Simulation summary

- Ti3Ru2Zn (P4/mmm): r2SCAN meta-GGA mean Bader charge (Ti) 1.36 e, mean Bader charge (Ru) -1.55 e, mean Bader charge (Zn) -0.98 e
- LaSbS3 (P21/c): r2SCAN+rVV10 electrons per atom (filled shells, S 3p) 4.7, band centre from the valence band top (filled shells, S 3p) -2.46 eV